DFT results

We ran PET-OMat-S (machine-learned potential) on InAlGa2SbAs3 (Pmm2) and found that its energy of mixing ΔE_mix (reference states: InAl3SbAs3 and InGa3SbAs3, both in space group Pmm2) is 7.449 meV per atom.